Computed values

At the SCAN level, Cd3Pr in Fm-3m, no. 225 (remark: not the ground state) shows a net magnetic moment μ of 0.61 Bohr magnetons per atom. According to DFT-LDA, the (0001) facet of vanadium digermanide in P6222, no. 180 (6.6 Å film) has a net magnetic moment μ of 0.24 Bohr magnetons per atom. According to DFT (PBE), the (0 1 0) facet of PtNi2 in P21/m, no. 11 (6.7 Å film) has a net magnetic moment μ of 0.65 Bohr magnetons per atom. According to vdW-DF-C09, the (111) surface of L12 Ni3Fe in Pm-3m (6.1 Å film) has a net magnetic moment μ of 1.26 Bohr magnetons per atom.